Q: What does r²SCAN+DMFT at 600 K with no U on the anions give for VWO4 (P-1, No. 2) (double counting: following, bands: r2scan, kelvin: 600, wavelength: 633)?
A: The share of incident solar energy absorbed by a 200 nm thin film in DMFT is 73 %.